First-principles data

Ni(CH2CHCH2)2 adspecies on the Al termination of Ni2Al3(10-11) by RPBE//rev-vdW-DF2 (remark: the same calculation in rev-vdW-DF2 missed its lab check; some starts fell apart, so it may be short-lived) => adsorption energy (negative if bound) -2.15 eV, formation energy (against Ni(s), CH4(g) and H2(g)) 5.61 eV
SiH2Cl2 adsorbate on the Si termination of CoSi2(111) with an existing CO adlayer (3.6 CO nm⁻²), 1.12 nm² cell by r²SCAN+rVV10//rev-vdW-DF2 (remark: the same calculation in rev-vdW-DF2 missed its lab check on clean surfaces) => adsorption energy (negative if bound) -0.46 eV, change in adsorption energy from the clean surface (positive if weaker) -0.10 eV